With SCAN+rVV10, we obtain for the point defect Cl_S (site 1 of 3) in trigonal HfSnS3Te in P3m1 (1 of 12 replaced) (remark: doubtful: it includes the strain energy of another functional's geometry) a substitutional energy of 0.2 eV.